{"compound": "a-InGaZnO₄", "system": "Zn atom (bonded to 5 O; 3.42 Å from the defect) at interstitial H (charge -1; as H on metal; nearest metals In at 1.9 Å, In at 2.0 Å, Zn at 3.3 Å, Zn at 3.3 Å and Ga at 3.3 Å)", "method": "r²SCAN", "remark": "such values missed their lab check; a learned potential made the glass; usually not the lowest form at this charge", "C_Q (e²qQ/h) of ⁶⁷Zn [MHz]": 20.2, "quadrupolar asymmetry": 0.55}